DFT results

At the TASK on r²SCAN geometries level, Te-doped BP (F-43m, 3.12% of P sites substituted, 1.3×10²¹ cm⁻³) (periodic array of neutral dopants, at the undoped r2SCAN lattice, no spin-orbit coupling) (remark: not checked against measurements) shows a Fermi level position above the CBM (pristine host, same electron density, compensating jellium) of 0.318 eV.

According to TASK on r²SCAN geometries, the P63mc phase of InN incorporating 2.0×10²¹ O atoms per cm³ in place of 6.25% of its N atoms (periodic array of neutral dopants, at the undoped r2SCAN lattice, no spin-orbit coupling) (remark: not checked against measurements) has a Fermi level position above the CBM (pristine host, same electron density, compensating jellium) of 2.095 eV.

According to LAK on r²SCAN geometries, α-Ga2O3 (R-3c) with F on 2.08% of the O sites (1.3×10²¹ cm⁻³) (periodic array of neutral dopants, at the undoped r2SCAN lattice, no spin-orbit coupling) (remark: not checked against measurements) has an EF relative to the CB edge of 1.250 eV.

According to LAK on r²SCAN geometries, R3m InGaZnO4 with 11.1% of the Zn atoms replaced by Sb (1.4×10²¹ cm⁻³) (crystal with Ga and Zn in separate layers, periodic array of neutral dopants, at the undoped r2SCAN lattice, site symmetry m, no spin-orbit coupling) (remark: not checked against measurements; another form is close in energy, and other methods may prefer it) has an EF relative to the CB edge of 0.849 eV.